DFT results

## Ge15Si3Se28S8 (Pmm2)
HSEsol results
magnetic moment: 0.00 μB/atom

## GaGe₆As (No. 121)
HSE06 hybrid DFT results
magnetic moment: 0.00 μB/atom